First-principles data

When the etch step (*Ge)3GeCl + NH3(g) → (*Ge)3Ge(NH2) + HCl(g) (NH3 replacing Cl) on Ge(111) with a single chlorine atom chemisorbed on each first-layer germanium atom (lateral cell size: 1.25 nm²) is calculated with HSE06-D3(BJ)//r2SCAN+rVV10 (remark: r2SCAN+rVV10 missed its lab check on barriers; other bonds change too), the barrier height ΔE‡ above the adsorbed pre-reaction complex is 0.73 eV, the transition-state energy minus the sum of the isolated reactant energies is 0.60 eV, the back-reaction barrier from an intermediate is 0.47 eV and the effective barrier (largest energy rise from an earlier to a later state along the pathway, including desorption) is 0.75 eV.